DFT (r2SCAN) run on AgSe3 in Im-3m, no. 229 (remark: doubtful: it includes the strain energy of another functional's geometry) finished: enthalpy of formation = 0.0 eV atom⁻¹
DFT (LDA) run on CdAs2 in I4_122, no. 98 finished: enthalpy of formation = 0.0 eV atom⁻¹ [experiment: formation enthalpy = -17.5 kJ/mol, or -0.0605 eV/atom (tetragonal, 298 K)]
rev-vdW-DF2 run on Co3NiSi4 in R3, no. 146, Au on the Ni site (AuNi), 1 in 4 (remark: doubtful: it includes the strain energy of another functional's geometry) finished: substitutional energy = 2.8 eV
optB86b-vdW run on NaAlSi in P4/nmm, no. 129, Ge on the Si site (GeSi), 1 in 8 finished: near-Fermi-level density of states (DOS, window half-width ≈ 0.4 eV) = 0.141 states/eV per atom
DFT (r2SCAN) run on In3GaAlP4As in Cm, no. 8 finished: crystal density = 4.448 g cm⁻³, average nearest-neighbor distance ⟨dNN⟩ = 2.433 Å, unit-cell parameter a = 13.53 Å, lattice constant b = 4.066 Å, lattice constant c = 9.976 Å, conventional unit cell angle β = 119.5 degrees
MACE-MPA-0 (machine-learned potential) run on HfZr2SnS8 in C2/m, no. 12, neutral S self-interstitial (S_i), 24-atom cell, from the pure elements finished: E_form = 0.6 eV
DFT (PBE) run on In4Sb3As in P-43m (remark: doubtful) finished: maximum zone-centre phonon frequency ω_max of the modelled cell = 178.4 cm^-1
DFT (PBE) run on KAg3Se2 in C2/m, no. 12, (110) slab, 4.2 Å film finished: E_vac − E_CBM = 2.6 eV
DFT (PBE) run on WMoSi4 in Cmmm, no. 65 (remark: doubtful) finished: near-Fermi-level density of states (DOS, window half-width ≈ 0.2 eV) = 0.088 states/eV per atom
MACE-MPA-0 (machine-learned potential) run on CdZnTe2 in R3m, no. 160, (11-20) slab, 4.4 Å film finished: surface energy σ = 0.1 J m-2
MACE-MPA-0 (machine-learned potential) run on Cu5Al in P2/m (remark: without LO-TO splitting) finished: highest Γ-point phonon frequency = 290 cm^-1
DFT (PBE) run on InAs, thin (110)-oriented layer, about 13 Å thick, with Sb for the outermost As finished: calculated band-gap energy = 0.3 eV
DFT (r2SCAN) run on rock-salt SnSe (remark: doubtful: it includes the strain energy of another functional's geometry) finished: enthalpy of formation = -0.4 eV atom⁻¹ [experiment: SnSe (Pnma): formation enthalpy = -21.5 kcal/mol (298 K)]
DFT (PBEsol) run on TaNb4N5 in P-6m2, no. 187 finished: bulk modulus K = 343 GPa
TPSS run on Mg6AsP2Br3 in R32, no. 155 finished: directionally averaged hole effective mass (harmonic mean) = 0.596 m_0, energy of mixing ΔE_mix (reference states: Mg2PBr and Mg2AsBr, both in space group P-6m2) = -1.026 meV/atom
DFT (r2SCAN) run on Ni4GeSi3 in Amm2, no. 38 finished: unit-cell parameter a = 3.207 Å, lattice constant b = 6.266 Å, lattice constant c = 9.374 Å
HSE06@PBE run on GaAlSe3 in Cm, no. 8, (010) slab, 5.7 Å film finished: ionization potential (IP) = 6.0 eV
DFT (r2SCAN) run on Pb4Te3S in Pm-3m, no. 221 finished: crystal density = 7.805 g cm⁻³, average nearest-neighbor distance ⟨dNN⟩ = 3.210 Å, unit-cell parameter a = 6.420 Å, average distance from Te to its 6 nearest neighbors = 3.210 Å, average distance from S to its 6 nearest neighbors = 3.210 Å
DFT (r2SCAN) run on Sc2AsPO8 in I-4m2, no. 119 finished: crystal density = 4.039 g cm⁻³, average nearest-neighbor distance ⟨dNN⟩ = 1.705 Å, unit-cell parameter a = 6.679 Å, lattice constant c = 5.969 Å, average distance from P to its 4 nearest neighbors = 1.540 Å, average distance from As to its 4 nearest neighbors = 1.686 Å
DFT (PBEsol) run on Pt2Bi3 in P6_3/mmc, no. 194, Pb on the Bi site (PbBi) (4-fold site), 16.7% Pb finished: near-Fermi-level density of states (DOS, window half-width ≈ 0.4 eV) = 0.502 states/eV per atom
DFT (PBEsol) run on Pb3S2Se in Immm, no. 71, neutral vacancy on the S sublattice (VS), 30-atom cell, from the pure elements (remark: doubtful) finished: E_form = 1.9 eV
DFT (PBEsol) run on Pt3Pd2 in C2/m, no. 12 finished: atomic volume = 15 A^3/atom
DFT (PBEsol) run on Mn2NiAuSb2 in R3m, no. 160, (11-20) slab, 8.6 Å film (remark: doubtful: differences from other cells or methods may come from unequal k-meshes, smearings or other settings) finished: maximum site-projected spin moment = 3.912 μ_B
MACE-MPA-0 (machine-learned potential) run on MnFe3 in P4/mmm finished: atomic volume = 11 A^3/atom